ordered Mg0.2Cd0.8S (space group I-4) | an independent-particle absorption spectrum (r2SCAN, shifted to G0W0's gap) | limiting solar efficiency of a film 30 nm thick 1.39 % | computed height of the onset of absorption above the band gap 0.02 eV | birefringence at 589 nm 0.001 | refractive index at 589 nm 2.28
cubic cadmium sulphide (space group F-43m) | an independent-particle absorption spectrum (r2SCAN, shifted to G0W0's gap) | limiting solar efficiency of a film 30 nm thick 4.05 % | computed height of the onset of absorption above the band gap 0.01 eV | birefringence at 589 nm 0.000 | refractive index at 589 nm 2.42; vs observed: refractive index = 2.5 (hawleyite, at 589 nm); CdS (P63mc): size of the birefringence = 0.018 (single crystal, at 650 nm)